Task: estimate the r2SCAN+U+rVV10 result for ScTi8Cl18 (P2/m).
Answer: E_form -1.91 eV atom⁻¹

Task: estimate the r2SCAN result for K₄Au₅Sn (C2/m, monoclinic).
Answer: E_form -0.34 eV atom⁻¹

Task: estimate the r2SCAN+rVV10 result for Cs₃VF₆ (I4/m, tetragonal).
Answer: E_form -3.22 eV atom⁻¹

Task: estimate the r2SCAN+U result for MnB₂O₄ (C222₁, orthorhombic).
Answer: E_form -2.43 eV atom⁻¹

Q: What does r2SCAN give for Ca₆HgPoO₂ (Fm3̄m, cubic)?
A: The E_form is -1.67 eV atom⁻¹.

Task: estimate the r2SCAN result for Ba2Pd2Pb (P4/mbm).
Answer: E_form -0.60 eV atom⁻¹

Task: estimate the r2SCAN result for Mg₂H(BH₄)₃ (R32, rhombohedral).
Answer: E_form -0.24 eV atom⁻¹

Task: estimate the r2SCAN+U result for Cs₃CoF₆ (P1̄, triclinic).
Answer: E_form -2.72 eV atom⁻¹

Q: What does r2SCAN+rVV10 give for Sc₂BeC₂ (I4/mmm, tetragonal)?
A: The E_form is -0.51 eV atom⁻¹.

Q: What does r2SCAN+U give for Ac₂CoMnO₆ (P1̄, triclinic)?
A: The E_form is -2.85 eV atom⁻¹.

Task: estimate the optB86b-vdW result for NbI₃Br₂ (P6₃/mmc, hexagonal).
Answer: E_form -0.53 eV atom⁻¹

Q: What does r2SCAN give for Na5Fe6Ge2As4 (Cm)?
A: The E_form is -0.23 eV atom⁻¹.

In the lab, Fe2O3 (trigonal, R-3c) shows a formation enthalpy of -822.2 kJ/mol, or -1.704 eV/atom (293 K).
Task: estimate the PBE result for Fe2O3 (P6/mmm).
Answer: E_form -0.99 eV atom⁻¹

Task: estimate the r2SCAN result for K₃YV₂O₈ (P3̄m1, trigonal).
Answer: E_form -2.80 eV atom⁻¹

Q: What does r2SCAN+U give for Co₂VO₅ (C2/c, monoclinic)?
A: The E_form is -1.70 eV atom⁻¹.

Q: What does r2SCAN give for MnFe₂Se₄ (I4̄2m, tetragonal)?
A: The E_form is -0.49 eV atom⁻¹.

Q: What does r2SCAN give for EuAc₃O₄S₂ (P3m1, trigonal)?
A: The E_form is -3.24 eV atom⁻¹.

Task: estimate the r2SCAN result for YThFe4Ge2Si2 (P4/mmm).
Answer: E_form -0.50 eV atom⁻¹

Task: estimate the r2SCAN result for PbGeF8 (C2/m).
Answer: E_form -2.29 eV atom⁻¹

Task: estimate the HSE06 result for BiAlIrO₆ (P312, trigonal).
Answer: E_form -1.40 eV atom⁻¹

Q: What does PBEsol give for LaRh₃Ga₂ (P6/mmm, hexagonal)?
A: The E_form is -0.80 eV atom⁻¹.

Q: What does r2SCAN+rVV10 give for LiFeI₄ (I4̄, tetragonal)?
A: The E_form is -0.65 eV atom⁻¹.

Q: What does r2SCAN+U give for KVF₃ (potassium vanadium trifluoride) (Cmc2₁, orthorhombic)?
A: The E_form is -3.03 eV atom⁻¹.

Task: estimate the r2SCAN result for Ge₂SiO₆ (C2, monoclinic).
Answer: E_form -2.17 eV atom⁻¹